Computed values

ordered PtGe₀.₃₇₅Si₀.₆₂₅ (Cm) | DFT (r2SCAN) | density of states within about 0.4 eV of the Fermi level 0.230 states/eV per atom